First-principles data

r²SCAN+U run on (11-1)-oriented Sr16Ni15PdO48 surface (space group Cm, monoclinic), no spin (remark: may be polar) finished: surface energy = 1.24 J/m2
r²SCAN run on (130)-oriented Sr2BeP2 surface (space group Cmc21, orthorhombic) finished: surface energy = 0.68 J/m2
r²SCAN run on (001)-oriented Ni3IrSi4 surface (space group Pm, monoclinic), no spin finished: surface energy = 1.99 J/m2
r²SCAN run on (302)-oriented CaLu2O4 surface (space group Pnma, orthorhombic) finished: surface energy = 1.28 J/m2
r²SCAN run on scandium (Sc) (space group Fm-3m, cubic), (111) slab finished: surface energy = 1.28 J/m2
GGA-PBEsol run on (11-22)-oriented Zr2Ni3Si surface (space group P63/mmc, hexagonal), no spin finished: surface energy = 2.19 J/m2
r²SCAN run on (02-21)-oriented Lu2ScNi9 surface (space group R3m, rhombohedral) finished: surface energy = 2.07 J/m2
r²SCAN+rVV10 run on aluminium tantalate (AlTaO4) (space group C2/m, monoclinic), (40-1) slab finished: surface energy = 1.14 J/m2
r²SCAN+rVV10 run on (101)-oriented In4BiTe2 surface (space group I41/amd, tetragonal) finished: surface energy = 0.35 J/m2
r²SCAN run on (130)-oriented Cu8Ga7SbO16 surface (space group C2/m, monoclinic) finished: surface energy = 0.62 J/m2
r²SCAN run on Ba7Sr8MnO16 (space group C2/m), (10-1) surface finished: surface energy = 0.47 J/m2
r²SCAN run on CaCu5-type YCu5 (space group P6/mmm), (11-20) surface finished: surface energy = 1.60 J/m2